ZrSn<sub>3</sub>O<sub>8</sub> (I-42m) was studied in rigid-ion Morse (force field) (remark: doubtful: the cell and its end members may not have kept one structure), where its energy of mixing from ZrO2 and SnO2 in the P42/nmc structure equals 21.01 meV/atom.
ZrSnO<sub>4</sub> (I4<sub>1</sub>/a) was studied in rigid-ion Morse (force field) (remark: doubtful: the cell and its end members may not have kept one structure), where its energy of mixing from ZrO2 and SnO2 in the P42/nmc structure equals 11.34 meV/atom.